Hf₆IrGa₂ [P-62m, #189] by r2SCAN → resistivity times mean free path along worst axis 24.1 ×10⁻¹⁶ Ω m²
La₃Pt₂Ga₉ [Immm, #71] by r2SCAN → absorption of a small sphere in water (400 to 700 nm) 14 μm²/μm³, absorption of a small sphere in water (700 to 1350 nm) 4.0 μm²/μm³
Pd₅As [C2/m, #12] by r2SCAN → unscreened plasma energy of free electrons 3.55 eV, least unscreened plasma energy over polarisations 3.38 eV, plasmonic quality −ε1/ε2 at 633 nm 0.39, sunlight absorbed by an opaque piece 35 %, daylight through a 10 nm film 24 %, width of hyperbolic range 0.00 eV
LiTlDyCl₅ [C2/c, #15] by r2SCAN+rVV10 → electron density of states mass 3.4 m_e, effective density of conduction states at 300 K 1.6e+20 per cm³, distance to the next conduction band 0.16 eV, hole mass 1.4 m_e, hole density of states mass 2.1 m_e, effective density of valence states at 300 K 7.4e+19 per cm³